DFT results

r2SCAN on r2SCAN+rVV10 geometries run on pristine copper (111) substrate, surface Cu atom (bonded to 9 Cu, and to W of the adsorbate; level with the adsorbate-free surface's top heavy atom) beside reacted W(CO)6 (split into C5O5W (on Cu) and CO (on Cu)), at a coverage of 1.14/nm² (remark: other products may be lower) finished: ground-state partial charge on Cu from Bader analysis = -0.07 e, Bader atomic charge q(Cu) in the core-hole final state, hole charge counted = 0.43 e